{"compound": "(110) zinc-blende CTa surface", "system": "13.6 Å thick film", "method": "r2SCAN+rVV10", "remark": "doubtful: it includes the strain energy of another functional's geometry", "surface formation energy [J/m^2]": 2.63, "observed": "CTa (phase not stated): mean surface energy 1.29 J/m² (1373 K)"}
{"compound": "(001) beta-Na3PS4 surface", "system": "17.3 Å thick film", "method": "PBE+D3", "remark": "doubtful: it includes the strain energy of another functional's geometry", "surface formation energy [J/m^2]": 0.51}
{"compound": "Ta", "space_group": "Im-3m", "system": "(001) surface, 5.0 Å film", "method": "DFT-PBE", "surface formation energy [J/m^2]": 2.49, "observed": "Ta (Im-3m): mean surface energy 2.5 J/m² (solid-vapor, at the melting point)"}
{"compound": "(11-20) hexagonal O2SY2 surface", "space_group": "No. 164", "system": "7.6 Å thick film", "method": "MACE-MPA-0 (machine-learned potential)", "surface formation energy [J/m^2]": 1.10}
{"compound": "(001) trirutile MgO6Ta2 surface", "system": "18.4 Å thick film", "method": "DFT-PBE", "remark": "doubtful: it includes the strain energy of another functional's geometry", "surface formation energy [J/m^2]": 1.96}
{"compound": "AgTaS3", "space_group": "Cmcm", "system": "(110) surface, 6.5 Å film", "method": "PET-OMAD-S (machine-learned potential)", "surface formation energy [J/m^2]": 0.88}
{"compound": "(001) Sn surface", "space_group": "No. 64", "system": "12.9 Å thick film", "method": "DFT-r2SCAN", "remark": "doubtful: it includes the strain energy of another functional's geometry", "surface formation energy [J/m^2]": 0.31, "observed": "Sn (I41/amd): mean surface energy 0.68 J/m² (solid at melting point)"}
{"compound": "Cs2TlFeF6", "space_group": "Fm-3m", "system": "(110) surface, 9.9 Å film", "method": "DFT-PBE", "surface formation energy [J/m^2]": 0.22}